Task: estimate the PBE0-D3(BJ)/SMD//B3LYP-D4 with no outer waters and a literature proton hydration energy result for the aqueous equilibrium [NbOCl(OH)3(H2O)]⁻ + Cl⁻ + H⁺ ⇌ [NbOCl2(OH)2(H2O)]⁻ + H2O (remark: not checked against measurements, and ωB97M-V/SMD's mean absolute error on binding constants is 8.1 log units).
Answer: log K_eq at 25 °C 10.0

Q: What does PBE0-D3(BJ)/SMD//B3LYP-D4 with 12 explicit outer waters give for the aqueous equilibrium [NbO(OH)3(H2O)2] + NH2OH ⇌ [NbO(NH2OH)(OH)3(H2O)] + H2O (ligand, in any protonation state: hydroxylamine) (remark: not checked against measurements, and ωB97M-V/SMD's mean absolute error on binding constants is 1.8 log units)?
A: The log K_eq at 25 °C is 5.1.

Q: What does PBE0-D3(BJ)/SMD//B3LYP-D4 with 12 explicit outer waters give for the binding of C2H6O2 to [MoO4]²⁻ in water to give [MoO3(C2H4O2)(H2O)]²⁻ (ligand, in any protonation state: ethylene glycol) (remark: not checked against measurements, and ωB97M-V/SMD's mean absolute error on binding constants is 1.8 log units)?
A: The log K_eq at 25 °C is -7.1.

Q: What does ωB97M-V/SMD//B3LYP-D4 with no outer waters and a literature proton hydration energy give for the aqueous equilibrium [ZrCl(OH)(H2O)6]²⁺ + Cl⁻ + H⁺ ⇌ [ZrCl2(H2O)6]²⁺ + H2O (remark: not checked against measurements, and ωB97M-V/SMD's mean absolute error on binding constants is 8.1 log units)?
A: The log K_eq at 25 °C is -0.2 and the standard free energy of reaction (ΔG°_r, 25 °C) is 1.0 kJ/mol.

Task: estimate the ωB97M-V/SMD//B3LYP-D4 with no outer waters result for the binding of HF to [MoO2F4]²⁻ in water to give [MoOF5(OH)]²⁻ (remark: not checked against measurements, and ωB97M-V/SMD's mean absolute error on binding constants is 8.1 log units).
Answer: log K_eq at 25 °C -12.1 and standard free energy of reaction (ΔG°_r, 25 °C) 69.0 kJ/mol

Task: estimate the PBE0-D3(BJ)/SMD//B3LYP-D4 with 12 explicit outer waters result for the formation of [BF(OH)2(H2O)] from [B(OH)3] and HF in aqueous solution (remark: not checked against measurements, and ωB97M-V/SMD's mean absolute error on binding constants is 1.8 log units).
Answer: log K_eq at 25 °C 0.9

Q: What does DLPNO-CCSD(T)/CBS//B3LYP-D4 plus ωB97M-V/SMD solvation with no outer waters give for the aqueous equilibrium [TiO(OH)4]²⁻ + C2H5NO2 ⇌ [TiO(C2H4NO2)(OH)3(H2O)]²⁻ (ligand, in any protonation state: glycinate) (remark: not checked against measurements, and ωB97M-V/SMD's mean absolute error on binding constants is 8.1 log units)?
A: The log K_eq at 25 °C is 2.3.

Q: What does PBE0-D3(BJ)/SMD//B3LYP-D4 with no outer waters give for the ligand-exchange equilibrium [NbO(OH)4(H2O)]⁻ + C2H4O2 ⇌ [NbO(C2H3O2)(OH)3(H2O)]⁻ + H2O in water (ligand, in any protonation state: acetate) (remark: not checked against measurements, and ωB97M-V/SMD's mean absolute error on binding constants is 8.1 log units)?
A: The log K_eq at 25 °C is 5.8.

Q: What does ωB97M-V/SMD//B3LYP-D4 with 12 explicit outer waters plus a DLPNO-CCSD(T) correction found without them give for the substitution step from [Zr(OH)4(H2O)2] + CH4N2O to [Zr(CH4N2O)(OH)4(H2O)] + H2O in water (ligand, in any protonation state: urea) (remark: not checked against measurements, and ωB97M-V/SMD's mean absolute error on binding constants is 1.8 log units)?
A: The log K_eq at 25 °C is 0.9.

Q: What does PBE0-D3(BJ)/SMD//B3LYP-D4 with 12 explicit outer waters give for the ligand-exchange equilibrium [TaF5(OH)]⁻ + HF ⇌ [TaF6]⁻ + H2O in water (remark: not checked against measurements, and ωB97M-V/SMD's mean absolute error on binding constants is 1.8 log units)?
A: The log K_eq at 25 °C is 0.3.

Q: What does DLPNO-CCSD(T)/CBS//B3LYP-D4 plus ωB97M-V/SMD solvation with no outer waters give for the aqueous equilibrium [MoO2(OH)2(H2O)] + C2H5NO2 ⇌ [MoO2(C2H4NO2)(OH)(H2O)] + H2O (ligand, in any protonation state: acetohydroxamate) (remark: not checked against measurements, and ωB97M-V/SMD's mean absolute error on binding constants is 8.1 log units)?
A: The log K_eq at 25 °C is 8.5.

Task: estimate the PBE0-D3(BJ)/SMD//B3LYP-D4 with no outer waters result for the aqueous equilibrium [AsO2(OH)2]⁻ + C2H5NO2 + H2O ⇌ [As(C2H4NO2)(OH)5]⁻ (ligand, in any protonation state: glycinate) (remark: not checked against measurements, and ωB97M-V/SMD's mean absolute error on binding constants is 8.1 log units).
Answer: log K_eq at 25 °C -8.9

Q: What does ωB97M-V/SMD//B3LYP-D4 with 12 explicit outer waters give for the aqueous equilibrium [TaO(OH)4(H2O)]⁻ + H3PO4 ⇌ [Ta(HPO4)(OH)4(H2O)]⁻ + H2O (ligand, in any protonation state: phosphate) (remark: not checked against measurements, and ωB97M-V/SMD's mean absolute error on binding constants is 1.8 log units)?
A: The log K_eq at 25 °C is 6.2 and the standard free energy of reaction (ΔG°_r, 25 °C) is -35.3 kJ/mol.

Task: estimate the LC-ωPBE-D3(BJ)/SMD//B3LYP-D4 with no outer waters and a literature proton hydration energy result for the reaction of [TiO(SO4)(H2O)4] with HSO4⁻ and H⁺ in water to give [Ti(SO4)2(H2O)4] and H2O (ligand, in any protonation state: sulfate) (remark: not checked against measurements, and ωB97M-V/SMD's mean absolute error on binding constants is 8.1 log units).
Answer: log K_eq at 25 °C -6.6

Task: estimate the r2SCAN-D4/SMD//B3LYP-D4 with no outer waters result for the aqueous equilibrium [Sn(HO2)2(OH)4]²⁻ + H2O2 ⇌ [Sn(HO2)3(OH)3]²⁻ + H2O (ligand, in any protonation state: peroxide) (remark: not checked against measurements, and ωB97M-V/SMD's mean absolute error on binding constants is 8.1 log units).
Answer: log K_eq at 25 °C 1.4

Task: estimate the LC-ωPBE-D3(BJ)/SMD//B3LYP-D4 with no outer waters result for the substitution step from [As(OH)3] + C2H5NO2 to [As(C2H4NO2)(OH)2] + H2O in water (ligand, in any protonation state: glycinate) (remark: not checked against measurements, and ωB97M-V/SMD's mean absolute error on binding constants is 8.1 log units).
Answer: log K_eq at 25 °C -6.7

Task: estimate the ωB97M-V/SMD//B3LYP-D4 with no outer waters and a literature proton hydration energy result for the aqueous equilibrium [VO(OH)3] + Cl⁻ + H2O + H⁺ ⇌ [VO2Cl(H2O)3] (remark: not checked against measurements, and ωB97M-V/SMD's mean absolute error on binding constants is 8.1 log units).
Answer: log K_eq at 25 °C -1.9 and standard free energy of reaction (ΔG°_r, 25 °C) 10.9 kJ/mol

Q: What does ωB97M-V/C-PCM//B3LYP-D4 with no outer waters give for the aqueous-phase complexation reaction NbO(OH)3(H2O)2 + C6H6O2 ⇌ NbO(C6H5O2)(OH)2(H2O) + 2 H2O (ligand, in any protonation state: catecholate) (remark: not checked against measurements, and ωB97M-V/SMD's mean absolute error on binding constants is 8.1 log units)?
A: The log K_eq at 25 °C is 2.0.

Task: estimate the LC-ωPBE-D3(BJ)/SMD//B3LYP-D4 with no outer waters result for the substitution step from [Ti(H3SiO4)(OH)3(H2O)2] + H4SiO4 to [TiO(H3SiO4)2(H2O)3] + H2O in water (ligand, in any protonation state: silicate) (remark: not checked against measurements, and ωB97M-V/SMD's mean absolute error on binding constants is 8.1 log units).
Answer: log K_eq at 25 °C 1.9

Task: estimate the ωB97M-V/SMD//B3LYP-D4 with 12 explicit outer waters result for the aqueous-phase complexation reaction TaO(OH)3(H2O)2 + C2H4O3 ⇌ Ta(C2H2O3)(OH)3(H2O) + 2 H2O (ligand, in any protonation state: glycolate) (remark: not checked against measurements, and ωB97M-V/SMD's mean absolute error on binding constants is 1.8 log units).
Answer: log K_eq at 25 °C 6.2 and standard free energy of reaction (ΔG°_r, 25 °C) -35.5 kJ/mol

Q: What does PBE0-D3(BJ)/SMD//B3LYP-D4 with 12 explicit outer waters give for the ligand-exchange equilibrium [SiO(OH)3]⁻ + C2H6O2 ⇌ [SiO(C2H5O2)(OH)2]⁻ + H2O in water (ligand, in any protonation state: ethylene glycol) (remark: not checked against measurements, and ωB97M-V/SMD's mean absolute error on binding constants is 1.8 log units)?
A: The log K_eq at 25 °C is 0.4.

Task: estimate the PBE0-D3(BJ)/SMD//B3LYP-D4 with no outer waters result for the aqueous-phase complexation reaction WO2(OH)2(H2O)2 + C3H4O4 ⇌ WO2(C3H3O4)(OH)(H2O) + 2 H2O (ligand, in any protonation state: malonate) (remark: not checked against measurements, and ωB97M-V/SMD's mean absolute error on binding constants is 8.1 log units).
Answer: log K_eq at 25 °C 1.8

Q: What does ωB97M-V/C-PCM//B3LYP-D4 with no outer waters give for the ligand-exchange equilibrium [VO2(OH)2]⁻ + C4H6O6 ⇌ [VO2(C4H4O6)(H2O)]⁻ + H2O in water (ligand, in any protonation state: L-tartrate) (remark: not checked against measurements, and ωB97M-V/SMD's mean absolute error on binding constants is 8.1 log units)?
A: The log K_eq at 25 °C is 2.4.

Task: estimate the PBE0-D3(BJ)/SMD//B3LYP-D4 with 12 explicit outer waters result for the ligand-exchange equilibrium [TaF2(OH)4]⁻ + HF ⇌ [TaOF3(OH)(H2O)]⁻ + H2O in water (remark: not checked against measurements, and ωB97M-V/SMD's mean absolute error on binding constants is 1.8 log units).
Answer: log K_eq at 25 °C 7.3